First-principles data

PBE0-D3(BJ)//ωB97X-D3(BJ) gives dissociative ionization of gaseous SnF2(OH)2 by electron impact to give SnF2(OH) + OH⁺ + 2 e⁻ (remark: not checked against measurements) a thermochemical threshold energy at 0 K of 16.48 eV.

DFT-LDA gives the zinc blende phase of Al0.67Sc0.33N with 4.17% of the cations and 4.17% of the N atoms removed to form compensating vacancies (fully relaxed, single Al30Sc16N46 SQS) a lattice constant a of 4.491 Å.

transition-state theory on rev-vdW-DF2//r2SCAN+rVV10 gives the reaction Ru(tmm)(CO)3 → Ru(tmm)(CO)2* + CO* (with further changes of bonds; Ru(tmm)(CO)3 = tricarbonyl(trimethylenemethane)ruthenium) on bare C54-TiSi2(001) (1.57 nm² cell, gas at 10 Pa) (remark: this method missed its lab check on sticking probabilities; a higher saddle may lie on the way; other bonds change too; the slab has a lower form; with estimated vibrations) a log10 of the net rate per site in s⁻¹, ignoring competing reactions (150 °C) of 4.2, a log10 of the net rate per site in s⁻¹, ignoring competing reactions (250 °C) of 4.2, a log10 of the net rate per site in s⁻¹, ignoring competing reactions (350 °C) of 4.1 and a log10 of the net rate per site in s⁻¹, ignoring competing reactions (450 °C) of 4.1.

DD-r2SCAN gives the hydrogen-oxygen pair (H_i–O_i) in α-quartz silica (μ_tot(q = 0) = 1 μB, μ_tot(q = -1) = 0 μB, q = 0 in a metastable atomic configuration) (remark: one vibration describes it poorly; such values missed their lab check) a Huang Rhys factor (charge 0, from the geometry of charge -1) of 65, an effective phonon energy (charge 0, along the 0/-1 configuration coordinate) of 34 meV, a Huang Rhys factor (charge -1, from the geometry of charge 0) of 68 and an effective phonon energy (charge -1, along the 0/-1 configuration coordinate) of 43 meV.

scalar-relativistic r2SCAN predicts that an isolated pair of neutral P and Ni atoms (lowest electronic state found, positive if the Ni end is positive) has a dipole moment (0.2 Å apart) of 0.63 D, a dipole moment (0.25 Å apart) of -4.96 D, a dipole moment (0.3 Å apart) of -4.74 D, a dipole moment (0.35 Å apart) of -1.60 D, a dipole moment (0.4 Å apart) of -0.25 D and a dipole moment (0.45 Å apart) of 1.94 D.

optB88-vdW on rev-vdW-DF2 geometries predicts that an ordered monolayer of the phosphonic acid C4H11O3P (R-PO(OH)2 → RPO3H* + ½ H2, R = butyl) on bare Au(111) surface (3.92 molecules per square nanometre, with 2 in the computational cell) (remark: not checked against measurements; without the herringbone reconstruction) has a reaction energy per molecule (from the uncoated surface and the gas, negative if favourable) of -0.88 eV.

HSE06 on r2SCAN geometries gives an O atom (neighbours Ga at 1.93 Å (which has 4 O), Ga at 1.96 Å (3 O), Zn at 2.20 Å (5 O), In at 2.29 Å (6 O); 2.67 Å from the defect) at an O vacancy (charge +1; the missing O was bonded to 1 In, 1 Ga and 1 Zn; nearest metals Ga at 1.9 Å, Zn at 2.0 Å, In at 2.9 Å, Ga at 3.1 Å and Ga at 3.2 Å) in amorphous phase of In-Ga-Zn-O with 1:2:1 cation stoichiometry (remark: not checked against measurements; a learned potential made the glass; this form is never the stable one in HSE06) an isotropic ¹⁷O hyperfine coupling of -51.1 MHz, a principal ¹⁷O hyperfine value (smallest in size) of -38.5 MHz, a principal ¹⁷O hyperfine value (middle in size) of -38.6 MHz and a principal ¹⁷O hyperfine value (largest in size) of -76.4 MHz.

r2SCAN+rVV10//rev-vdW-DF2 predicts that the elementary step Ru(CO)5* → Ru(CO)4* + CO* on the Ru/Si-terminated (110) surface of RuSi in the CsCl structure type (remark: the same calculation in rev-vdW-DF2 missed its lab check; it probably has a faster way to split; further bonds break past the saddle) has an activation barrier from the adsorbed reactant of 0.21 eV and an energy of the transition state relative to the gas-phase reactant of -2.00 eV.

DFT-LDA gives wurtzite ZnO ((0001) film at +2% biaxial strain) (remark: not checked against measurements) an electromechanical coupling kt² of 12.2 %.

r²SCAN predicts that an O atom (bonded to 2 In, 1 Ga and 1 Zn; 2.75 Å from the defect) at an O vacancy (charge 0; the missing O was bonded to 1 In and 2 Ga; nearest metals Ga at 1.6 Å, Ga at 1.6 Å, In at 2.7 Å, Ga at 3.2 Å and Zn at 3.3 Å) in amorphous In-Ga-Zn oxide (In:Ga:Zn = 2:1:2) (remark: such values missed their lab check; a learned potential made the glass) has a quadrupole coupling C_Q of ¹⁷O of -1.93 MHz and a field-gradient asymmetry η of 0.84.

HSE06 on r2SCAN+rVV10 geometries predicts that Hf0.5Zr0.5O2:Al,Ce (P21/c monoclinic), Al on 12.5% and Ce on 6.25% of cation sites, compensating vacancies on 3.12% of O sites (fully relaxed, single Hf13Zr13Al4Ce2O62 SQS) (remark: not checked against measurements) has a highest filled level relative to the polar Pca21 phase's (aligned at the anions) of -0.02 eV and a lowest empty level relative to the polar Pca21 phase's (aligned at the anions) of 0.18 eV.

r2SCAN on r2SCAN+rVV10 geometries predicts that intact adsorbed ClF3 on amorphous Al2O3 with 7.2 F per nm² (coverage 0.90 per nm²) (remark: one small patch, and a learned potential made the glass; the surface is metastable, as it has a lower form; partly dissociated, with a bond stretched by over 18%; a bond of the surface opens) has a shift of the vacuum level by the adsorbate (relative to the adsorbate-free surface) of -0.44 eV.

rev-vdW-DF2 gives the reaction Al(CH3CH(CH3)O)(N(CH3)2)* → Al(CH3CH(CH3)O)* + N(CH3)2* on Al-terminated γ-TiAl(110) (remark: this method missed its lab check) an activation barrier from the adsorbed reactant of 1.08 eV.

r2SCAN+rVV10//rev-vdW-DF2 predicts that the reaction Ru(EtCp)2(g) + AlH3(N(CH3)3)(g) → RuAl(s) + 2 cyclo[C(CHCH3)CHCHCHCH](g) + N(CH3)3(g) + 5/2 H2(g) (remark: this method missed its lab check, putting depositions too far uphill) has an electronic reaction energy of 1.47 eV, a reaction free energy with each gas at 1 bar (200 °C) of -1.35 eV, a reaction free energy with each gas at 1 bar (300 °C) of -1.86 eV and a reaction free energy with each gas at 1 bar (400 °C) of -2.37 eV.

r2SCAN ΔSCF on r2SCAN+rVV10 geometries gives a C atom (bonded to 3 H and N; C-N 1.46 Å) of intact adsorbed ZrCp(NMe2)3 on amorphous InGaZnO4 with 6.9 OH per nm² (coverage 0.86 per nm²) (remark: its lab check passed, but had no case like this; one small patch, and a learned potential made the glass; the surface is metastable, as it has a lower form; at best metastable, as a reacted form is lower) a core-level C 1s binding energy (from the vacuum level of the adsorbate-free surface, calibrated to one measured line) of 289.56 eV.

B3LYP-D4/C-PCM gives the second transition state in the aqueous cleavage of the Si-O bond of Si(OSiH3)2(NH2)-OSiH3 (a cluster model of silicon oxynitride) by water (helped by H3PO4) (3 further explicit waters, etchant at 1 mol/L, associative path; at this point: H transfer) a Si-O distance (bond to the leaving group) of 1.653 Å and a magnitude of the imaginary frequency of 620 cm-1.

r2SCAN ΔSCF on r2SCAN+rVV10 geometries gives an O atom (bonded to Ru; one of 3 alike) of intact adsorbed RuO4 on fluorinated monoclinic HfO2(-111), with 18.3 F per nm² (coverage 0.76 per nm²) (remark: its lab check passed, but had no case like this; the surface is metastable, as it has a lower form; a bond of the surface opens) an initial-state part of the O 1s shift (relative to the substrate's own line) of 1.77 eV.

GGA-PBEsol predicts that the B step (close-packed, with a triangular microfacet) on the N-ended (111) surface of TiN (Fm-3m) (unreconstructed, one layer high, from the vicinal (331) surface with terraces 6.0 Å wide, second lowest-energy edge termination in PBEsol at midway chemical potentials, whose least coordinated atom is N with 2 neighbours, with 0.33 more N atoms per period than the crystal and its terraces would have, for the N atom with 3 neighbours within 2.53 Å) has an outward displacement from the bulk site (normal to the vicinal surface) of -0.16 Å and a mean change in its bond lengths from the bulk of -8.9 %.

transition-state theory on r2SCAN+rVV10 predicts that MoCl5 adsorbed on a full inhibitor layer of tris(dimethylamino)(methyl)silane (bound by SiMe(NMe2)3 → SiC5H15N2* + C2H6N*; 1.3 per nm²) on clean W(110) surface (1.48 nm² slab cell, gas phase at 10 Pa) (remark: not checked against measurements; the inhibitors move aside, over an unknown barrier; with estimated vibrations) has a log10 of the equilibrium fractional coverage by the intact molecule, ignoring reactions (400 °C) of 0.0.

PBEsol ΔSCF on r2SCAN+rVV10 geometries gives an Al atom (bonded to 3 Cl, and to 2 N and Al of the surface) of intact adsorbed AlCl3 on bare AlN(10-10) (coverage 1.08 per nm²) (remark: its lab check passed, but had no case like this; its calibration, in a metal, may not carry over; at best metastable, as a reacted form is lower) a core-level Al 2p3/2 binding energy (from the vacuum level of the adsorbate-free surface, calibrated to one measured line) of 80.00 eV.

r²SCAN gives the Σ27 (115)[1-10] symmetric tilt grain boundary in fluorite CoSi2 a shortest Co-Co distance of 2.47 Å, a shortest Co-Si distance of 2.20 Å and a shortest Si-Si distance of 2.30 Å.

scalar-relativistic r2SCAN gives the Ga + Ir system (two neutral atoms in free space) (lowest-energy spin-unrestricted solution found) a net number of unpaired spins (0.35 Å apart) of 2, a net number of unpaired spins (0.4 Å apart) of 2, a net number of unpaired spins (0.45 Å apart) of 2, a net number of unpaired spins (0.5 Å apart) of 0.00, a net number of unpaired spins (0.6 Å apart) of 0.00 and a net number of unpaired spins (0.7 Å apart) of 0.00.

LAK on r2SCAN geometries predicts that an In atom (neighbours O at 2.15, 2.16, 2.17 and 2.23 Å; nearest metal Zn at 2.95 Å; 1.94 Å from the defect) with the most spin in its sphere at an O vacancy (charge +1; the missing O was bonded to 4 In; nearest metals In at 1.9 Å, In at 2.1 Å, In at 2.4 Å, In at 2.9 Å and In at 3.7 Å) in In-Zn-O in the amorphous phase (In:Zn at. ratio 5:1) (remark: not checked against measurements; a learned potential made the glass; it may ionize in a larger cell; the isotropic part lacks core polarization; this form is never the stable one in HSE06) has an isotropic ¹¹⁵In hyperfine coupling of 3120 MHz, a principal ¹¹⁵In hyperfine value (smallest in size) of 3045 MHz, a principal ¹¹⁵In hyperfine value (middle in size) of 3053 MHz and a principal ¹¹⁵In hyperfine value (largest in size) of 3262 MHz.

harmonic transition-state theory on RPBE//rev-vdW-DF2 predicts that the surface reaction MoO2F2(ads) + Zn(ads) → MoO2F(ads) + ZnF(ads) on Mo(110) (remark: the saddle is only one stage's, and another may be higher; a lower path, on which other bonds change too, may exist; the barrier may be too low, as DFT didn't follow the whole path; DFT didn't follow the whole path) has a log10 of the forward rate constant in s⁻¹ (200 °C, per site at unit coverages) of 6.9, a log10 of the forward rate constant in s⁻¹ (300 °C, per site at unit coverages) of 8.1, a log10 of the forward rate constant in s⁻¹ (400 °C, per site at unit coverages) of 9.0 and a log10 of the backward rate constant in s⁻¹ (300 °C, per site at unit coverages) of 7.9.